Computed values

According to r²SCAN molecular dynamics, the recoil ejection of SiBr from the surface of Si(111), with one H on each top Si atom, then modified (H replaced by Br: 7.8 per nm²) (kick along the outward normal to the group SiBr as a whole, which has 3 Si-Si bonds to the surface and whose Si lies 2.23 Å below the highest atom, 1.15 nm² cell at 0 K, one trajectory after a recoil of 16.16 eV) has a F_restoring on SiBr at t = 81.03 fs of 1.13 eV/Å, a F_restoring on SiBr at t = 95.47 fs of 0.66 eV/Å and a F_restoring on SiBr at t = 110.36 fs of 0.36 eV/Å.